Simulation summary

amorphous Al2SiO5, reaction Al-O + NH3 → Al-NH2 + H-O of one molecule with one Al-O bond, at one 1.8 Å bond picked as typical, with the attacked Al bonded to 4 O, and the leaving O to 3 Al at angles of 123° and 127° to the bond / PBE0-D3(BJ) on r2SCAN+rVV10 geometries (remark: not checked against measurements; a learned potential made the glass; other bonds change too; the search is unsure in glasses with a metal) / energy of the molecule beside the bond before it reacts (relative to the free gas and the empty glass) 1.93 eV
vitreous Y2Si2O7, reaction Y-O + NH3 → Y-NH2 + H-O of one molecule with one Y-O bond, at one 2.3 Å bond picked as typical, with the attacked Y bonded to 7 O, and the leaving O to 4 Y at angles of 98°, 105° and 125° to the bond / rev-vdW-DF2 on r2SCAN+rVV10 geometries (remark: not checked against measurements; a learned potential made the glass; other bonds change too; the search is unsure in glasses with a metal) / energy of the molecule beside the bond before it reacts (relative to the free gas and the empty glass) -0.14 eV
Si28B6P4O75 glass (a borophosphosilicate with Si, B and P in the atomic proportions 14:3:2), reaction P-O + HCl → P-Cl + H-O of one molecule with one P-O bond, at one 1.57 Å bond picked as typical, with the attacked P bonded to 4 O, and the leaving O to 1 P and 1 Si at an angle of 123° to the bond / PBE0-D3(BJ) on r2SCAN+rVV10 geometries (remark: not checked against measurements; the glass is a bond-switching model) / energy of the molecule beside the bond before it reacts (relative to the free gas and the empty glass) -0.48 eV
silicon-rich hydrogenated amorphous silicon nitride (SiN:H) with 13% H (modelled as Si52N56H16), reaction Si-H + H2 → Si-H + H2 of one molecule with one Si-H bond, at one 1.49 Å bond picked as typical, with the attacked Si bonded to 1 H, 1 N and 2 Si, and the leaving H to 1 Si / r2SCAN on r2SCAN+rVV10 geometries (remark: not checked against measurements; the glass is a bond-switching model) / energy of the molecule beside the bond before it reacts (relative to the free gas and the empty glass) 0.52 eV